Simulation summary

Task: estimate the PBEsol+SOC result for HfTa2TiO8 (P2/m) (at 7.5 GPa).
Answer: density of states N(E) averaged over approximately EF ± 0.4 eV 0.414 states/eV per atom, largest atomic spin magnetic moment 0.750 Bohr magnetons and magnitude of the largest atomic orbital magnetic moment 0.043 Bohr magnetons

Task: estimate the r²SCAN result for Cu2Ga2SeTe3 (Amm2, no. 38).
Answer: density of states N(E) averaged over approximately EF ± 0.4 eV 0.181 states/eV per atom and ΔE relative to the C2 configuration 67.74 meV atom⁻¹

Task: estimate the r2SCAN+rVV10 result for In8Pb2AsP3 (Pm, no. 6).
Answer: density of states N(E) averaged over approximately EF ± 0.4 eV 0.282 states/eV per atom

Task: estimate the r2SCAN+D3(BJ) result for Sn5S6Te4 (P3m1, no. 156) (-0.8% biaxial strain in the (0001) plane).
Answer: density of states N(E) averaged over approximately EF ± 0.4 eV 0.263 states/eV per atom and direction-averaged in-plane stress σip (positive for tension) -0.919 GPa